We ran B3LYP-D4/C-PCM with no outer waters on Cu(H2O)4⁺ (aq) (tetrahedral, singlet) and found that its O-H bond length of the most positive H is 0.970 Å, its zero-point energy is 247.7 kJ/mol, its harmonic wavenumber of the symmetric stretch of the bonds to Cu is 277 cm-1 and its coordination number of Cu is 4.

When aqueous Si–O hydrolysis (cluster: Si(OSiH3)(OH)2-OSiH3, model for: SiO2, reagent: H2O, assisting species: HF) (3 further explicit waters, etchant at 1 mol/L, associative path) is calculated with PBE0-D3(BJ)/SMD//B3LYP-D4 (remark: this method missed its lab check; in ωB97M-V/SMD it lies below a neighboring minimum, so is no barrier from that side), the Gibbs energy of the third transition state relative to the separated reactants (Si-O breaks, 25 °C) is 88.5 kJ/mol.

When a C atom (in C8H12HfNO2; bonded to H and 2 O) of the adsorbed product of the step O-Hf(C5H5)(NMe2)2* + HCOOH → O-Hf(C5H5)(NMe2)(O2CH)* + HNMe2 (earlier: HfCp(NMe2)3 binds at O-H and loses NMe2 as HNMe2) on α-cristobalite SiO2(101) surface with 4.9 single silanol groups per nm² (coverage 0.61 per nm²) is calculated with r²SCAN on r²SCAN+rVV10 geometries (remark: the product may have lower forms; less sure, as electrons probably drifted into a level that the hole pulls down), the Bader charge of C (with the core hole, counting its charge) is 0.45 e and the adsorbate's gain of Bader electrons with the core hole (which overstates the charge transfer) is 0.11.

When Hf2Al (I4/mcm) is calculated with rev-vdW-DF2, the volume is 20.1 Å³ per atom.

When the gas-phase reaction W(CH3)6 → W(CH2)(CH3)4 + CH4 is calculated with r²SCAN-D4//PBE0-D3(BJ) (remark: the same calculation in ωB97M-V missed its lab check on main-group barriers), the activation enthalpy at 298 K (one step) is 132.4 kJ/mol.

We ran rev-vdW-DF2 on r²SCAN+rVV10 geometries on one NO molecule in Si32C16O48H32 model of organosilicate glass (SiCOH) in which one bridge in four is CH2 (at one cell's bottleneck, in a ring of 7 Si, 1 C and 6 O atoms, centred 2.06 Å from the nearest atom of the undisturbed glass, closest contact O to H 2.13 Å) (remark: not checked against measurements; the glass is a bond-switching model; the search can miss sites where the gas takes an electron or reacts) and found that its barrier to permeation (highest point of the easiest path through the glass, relative to the free gas) is 0.93 eV and its barrier to diffusion (highest point of the easiest path through the glass, relative to the lowest site) is 1.25 eV.

We ran ωB97X-D3(BJ) on gaseous As(O)H⁻ (doublet, anion of: hydridooxoarsenic) and found that its zero-point energy is 0.219 eV.

We ran r2SCAN on the Σ3 (441)/(225)[1-10] asymmetric tilt grain boundary in bcc Mo and found that its radius of the largest interstitial hole, to the nearest nucleus is 2.13 Å.

When the aqueous oxidation of the Si-As bond of Si(OH)3-AsH2 (a cluster model of arsenic-doped silicon) by H2O2 (3 further explicit waters, etchant at 1 mol/L, an alternative to the lowest path found, multistep oxidation) is calculated with LC-ωPBE-D3(BJ)/SMD//B3LYP-D4 (remark: this method missed its lab check), the Gibbs energy barrier at 25 °C (largest rise from the reactants or any minimum reached first) is 146.6 kJ/mol.

We ran PBEsol on the symmetric tilt grain boundary on the (307) plane about the [010] axis in WSi2 (C11b structure) (remark: not checked against measurements) and found that its grain boundary energy is 1.736 J/m².

We ran r²SCAN+rVV10 on polar orthorhombic (Pca21) ZrO2 with Sc on 6.25% of the cation sites and compensating vacancies on 1.56% of the O sites (stress-free, one quasi-random Zr30Sc2O63 cell) and found that its density is 5.871 g/cm³ and its effective polar phonon frequency is 304 cm-1.

When the reaction SiMe3(NMe2) → SiMe3* + NMe2* (dissociative adsorption) on TiN(100) surface without adsorbates (1.16 nm² cell) is calculated with r²SCAN+rVV10 (remark: its electronic state is in doubt), the zero-point correction to the activation barrier (from the adsorbed state) is -0.05 eV and the zero-point correction to the adsorption energy before reaction is -0.01 eV.